Formula, Symmetry, System, Functional, Remark, Result
gas-phase reaction S(NEt2)2 → SH(NEt2) + EtN=CHMe, -, -, CCSD(T)//PBE0-D3(BJ), not checked against measurements, "enthalpy of activation, ΔH‡, at T = 298 K for one step 204.3 kJ/mol"
non-crystalline Si4O5N2, -, "reaction Si-O + HF → Si-F + H-O of one molecule with one Si-O bond, typical-bond average, N = 3", r2SCAN+rVV10, this method missed its lab check on reaction energies; a learned potential made the glass; at some sites the attacked bond doesn't fully break, reaction energy relative to the gas-phase molecule and the pristine glass (negative = exothermic) 0.30 eV
Cl⁺ fragment ion production via e⁻ + AlCl2(OCH2CF3) → AlCl(OCH2CF3) + Cl⁺ + 2e⁻ in the gas phase, -, -, ωB97M-V//ωB97X-D3(BJ), not checked against measurements, thermochemical onset at 0 K 18.19 eV
adsorbed PH3 on Si-terminated tetragonal MoSi2(112), -, -, detailed balance with unit sticking on r2SCAN+rVV10//rev-vdW-DF2, the same calculation in rev-vdW-DF2 missed its lab check on binding energies, log10 of the thermal desorption rate constant k_des in s⁻¹ at 200 °C 8.1; log10 of the thermal desorption rate constant k_des in s⁻¹ at 300 °C 9.3; log10 of the thermal desorption rate constant k_des in s⁻¹ at 400 °C 10.1
otherwise clean silicon (001)-(2×1) surface, -, "reaction Br* + H* → HBr(g) (recombinative desorption) at neighbouring atoms of two dimers in one row (Si-Br and Si-H), lateral cell area of 2.36 nm²", rev-vdW-DF2//r2SCAN+rVV10, r2SCAN+rVV10 missed its lab check on barriers; no saddle was found; the reference surface relaxed to a lower form, E_act 2.41 eV
amorphous Ga-Zn mixed oxide with a molar Ga-to-Zn ratio of 2:1, -, "O vacancy holding one H (charge 0; as H on metal; the missing O was bonded to 2 Ga and 1 Zn; nearest metals Ga at 1.7 Å, Ga at 2.1 Å, Zn at 2.2 Å, Ga at 3.1 Å and Ga at 3.3 Å)", r²SCAN, not checked against measurements; a learned potential made the glass; it may ionize in a larger cell; this form is never the stable one in HSE06, "root-mean-square width of the entire electron spin resonance spectrum arising from indium, gallium and hydrogen hyperfine interactions 132.9 mT; root-mean-square width of the entire electron spin resonance spectrum arising from indium, gallium and hydrogen hyperfine interactions (neglecting the nucleus that broadens it most) 3.1 mT; participation ratio P of the spin distribution (~170-atom cell, whole cell = 1) 0.029"
diamond-cubic Ge, Fd-3m, "Hf on Ge's site, neutral, Hf relaxed off the site, like an interstitial beside a vacancy, 1e20 defects/cm³", PBEsol (partly with r2SCAN force constants) + T-matrix and Boltzmann transport, "the same calculation in r2SCAN missed its lab check; rough, as its electronic state depends on the k-points; the host's gap nearly or wholly closes in this functional; rough, as an atom is too loosely held to be harmonic; sensitive to a small gap between the defect's levels", "κ_lat at 300 K with the defects modeled as pure mass disorder 35.9 W m⁻¹ K⁻¹; κ_L (300 K, defect IFC perturbation only) 10.5 W m⁻¹ K⁻¹"
gaseous SnFCl3, -, name: trichlorofluorotin, ωB97M-V//ωB97X-D3(BJ), -, energy change of the cation on relaxation from the neutral geometry -0.86 eV; energy change of the anion on relaxation from the neutral geometry -1.22 eV
Al3Ru2, I4/mmm, 0.2 at.% Ru-rich, RPBE + transition-state theory with r2SCAN vibrations, the same calculation in r2SCAN missed its lab check on diffusion in compounds; uses lower magnetic states in which it wasn't relaxed; a lower path may exist, "E_a of the formula-unit net-transport diffusivity (not tracer) at 300 °C, ⊥ c 2.07 eV; log10 D of whole formula units (D in cm²/s, net transport, not tracer) at 100 °C, perpendicular to the c axis -30.9; log10 D of whole formula units (D in cm²/s, net transport, not tracer) at 300 °C, perpendicular to the c axis -21.1; log10 D of whole formula units (D in cm²/s, net transport, not tracer) at 400 °C, perpendicular to the c axis -18.4"
bixbyite In2O3, Ia-3, "interstitial H, charge +1, no free-carrier scattering, 1e20 defects/cm³", HSE06 (partly with r2SCAN force constants) + T-matrix and Boltzmann transport, the same calculation in r2SCAN missed its lab check on dopants that give free carriers; the defect's scattering is probably a little low, 200 K lattice thermal conductivity 20.4 W m⁻¹ K⁻¹; 400 K lattice thermal conductivity 8.96 W m⁻¹ K⁻¹; 600 K lattice thermal conductivity 6.05 W m⁻¹ K⁻¹
NiAs-type IrSn, P63/mmc, r2SCAN structure, r²SCAN, -, "a-axis ρ₀λ figure of merit in the constant-mean-free-path approximation 9.97 ×10⁻¹⁶ Ω m²; resistivity–mean free path product for transport along c, constant-λ approximation 14.6 ×10⁻¹⁶ Ω m²; ρλ product (constant mean free path, from the direction-averaged conductivity) 11.1 ×10⁻¹⁶ Ω m²"
adsorbed CH3NCN on Si-terminated CoSi2(111), -, -, rev-vdW-DF2, this method missed its lab check, "formation energy relative to CH4(g), NH3(g) and H2(g) 3.14 eV"
half-Heusler InLiSn, -, -, PBEsol + Boltzmann transport with electron-phonon scattering, the same calculation in r2SCAN missed its lab check, "phonon contribution to the electrical resistivity at 295 K 21.2 micro-ohm cm; carrier mean free path of the electrons at 295 K, as the ρλ product over the electron-phonon resistivity 41.8 nm"
"*SiI2N(C(CH3)(NCH3))(CH3) → *Me-amd + *SiI2 on RuSi(110) (CsCl type, Ru/Si-term.)", -, "Me-amd: N,N'-dimethylacetamidinate", harmonic transition-state theory on r2SCAN+rVV10//rev-vdW-DF2, the same calculation in rev-vdW-DF2 missed its lab check on barriers; further bonds break past the saddle, "log10 of the rate constant of the forward reaction in s⁻¹ at 200 °C 6.4; log10 of the rate constant of the forward reaction in s⁻¹ at 300 °C 7.5; log10 of the rate constant of the forward reaction in s⁻¹ at 400 °C 8.2; log10 of the reverse rate coefficient in s⁻¹ per surface site at 300 °C, for unit coverages of the reacting species 10.2"
"a-SiOCN (11 at.% H, Si40O40N18C10H14 supercell)", -, "reaction Si-N + H2 → Si-H + H-N of one molecule with one Si-N bond, at one 1.77 Å bond picked as typical, with the attacked Si bonded to 1 O, 2 N and 1 C, and the leaving N to 3 Si at angles of 107° and 122° to the bond, in the product", r2SCAN+rVV10, the glass is a bond-switching model; the attacked bond doesn't fully break, interatomic distance from the attacked Si center to the leaving-group N 2.03 angstrom; Si–H attack distance (target atom to the attacking atom of the molecule) 1.52 angstrom; d(H_attacking–H_transferred) 2.11 angstrom; distance of the transferred hydrogen atom from the leaving nitrogen atom 1.03 angstrom
Al2Au, Fm-3m, "interstitial F atom, another low-energy configuration, F with 2 neighboring Al, 1.50 Å from the closest Al site of the perfect crystal", r2SCAN+rVV10 on rescaled r2SCAN geometries, not checked against measurements, ΔE without ZPE vs. the lowest-energy r2SCAN site (F next to 2 Al) 0.08 eV
ligand-exchange pathway from ScCl3 + AlH(CH3)2 to ScHCl2 + Al(CH3)2Cl in the gas phase, -, -, ωB97X-D3(BJ), -, Sc–Cl interatomic distance for the bond that reacts in the first reactant 2.27 angstrom; Mayer bond order of the reacting Sc-Cl bond in the first reactant 1.09; Hirshfeld partial charge on the Sc atom of the first reactant 0.70 e; r(Al-H) for the reacting bond of reactant 2 1.59 angstrom; Mayer bond order of the reacting Al-H bond in the second reactant 0.94; aluminum partial charge in reactant 2 (Hirshfeld scheme) 0.55 e
sapphire (Al2O3), -, "C–Ge complex (C_O–Ge_Al), charge -1, atom: Al with 1 C at 1.86 Å and 5 O at 1.88 to 2.06 Å, 1.9 Å from the defect", PBEsol ΔSCF on r2SCAN geometries, "such values missed their lab check, which had only other elements", Al 2p binding energy shift with respect to the pristine bulk -1.58 eV
gas-phase reaction SnH2(AsH3) → SnH2 + AsH3, -, -, CCSD(T)//PBE0-D3(BJ), not checked against measurements, bond dissociation enthalpy at 298 K 47.8 kJ/mol
clean tungsten (110) versus OH-terminated amorphous HfO2 (6.7 OH/nm²), -, "initial uptake of tetrakis(dimethylamido)hafnium after the inhibitor hexamethyldisilazane (100 Pa; a layer with a one-molecule gap in each cell wherever it stays), 10 Pa precursor partial pressure", transition-state theory on optB88-vdW//r2SCAN+rVV10 (no better than guessing on published processes), "r2SCAN+rVV10 missed its lab check on sticking probabilities; first steps on ideal surfaces, not a film's selectivity; one patch of a glass that a learned potential made; this approach missed its lab check on selectivity", log10 of the uptake rate ratio of W(110) to HfO2 at 150 °C 0.0; log10 of the uptake rate ratio of W(110) to HfO2 at 250 °C -1.0
"In-Ga-Zn oxide (amorphous, 4:1:1 metal atomic ratio)", -, "102 O atoms, quenched sample no. 3, free of defects", r²SCAN, not checked against measurements; a learned potential made the glass, "mean initial-state O 1s core-level shift (CLS) of the 22 sites with 3 In and 1 Zn nearest neighbours, relative to the mean binding energy of all O sites 0.12 eV; initial-state O 1s core-level shift (CLS) from the mean binding energy of all O sites, averaged over the 13 with 4 In nearest neighbours -0.09 eV; average initial-state O 1s XPS chemical shift from the overall mean binding energy for the 3 atoms coordinated to 1 In, 1 Ga and 2 Zn 0.43 eV"
Al on Zr's site in a stack of orthorhombic Hf0.5Zr0.5O2 between W(001) electrodes with 6.0 more O per nm², -, "7.5×10¹³ defects/cm² in orthorhombic Hf0.5Zr0.5O2, on a site with 7 O neighbors, 3.1 Å from the electrode's surface plane at interface 1", HSE06, one site in one model, Bader electron transfer from the defect to the electrode -0.37; Q_Bader(Al) 2.57 e
"aqueous cleavage of the Si-O bond of Si(OH)-O at a corner of the cube Si8O12, whose other corners bear H (a cluster model of SiO2) by H3PO4", -, "plus 3 explicit H2O, etchant conc. 1 M, proceeding associatively", PBE0-D3(BJ)/SMD//B3LYP-D4, this method missed its lab check, "G_rel of the reactant complex (RC) at 25 °C, with the infinitely separated reactants set to zero 10.1 kJ/mol; G(TS1) − G(separated reactants) for Si–O formation at 25 °C 62.9 kJ/mol; Gibbs free energy change for forming the intermediate adduct from the separated reactants at 25 °C 58.2 kJ/mol; free energy of the second transition state (Si–O bond breaking and 2 hydrogen transfers) with respect to the isolated reactants at 25 °C 80.6 kJ/mol; ΔG of the product complex vs. separated reactants (25 °C) 21.3 kJ/mol"
reaction Mo(PhMe)2(g) + 14 H2O2(g) → Mo(s) + 14 CO2(g) + 22 H2(g), -, -, r2SCAN+rVV10//rev-vdW-DF2, "this method missed its lab check, putting depositions too far uphill", ΔE_elec of reaction -35.36 eV; ΔG at 200 °C with each gas at 1 bar -51.32 eV; ΔG at 300 °C with each gas at 1 bar -53.78 eV; ΔG at 400 °C with each gas at 1 bar -56.27 eV